Calculations on Ag2Pt5Cu (I4/mmm) with PET-OMAD-S (machine-learned potential) yield a Voigt–Reuss–Hill shear modulus of 65.64 GPa, an E<sub>Hill</sub> of 178.2 GPa, an elastic stiffness constant C<sub>11</sub> of 335.4 GPa, an elastic stiffness constant C<sub>12</sub> of 121.5 GPa, an elastic stiffness constant C<sub>13</sub> of 177.1 GPa and an elastic stiffness constant C<sub>33</sub> of 252.7 GPa.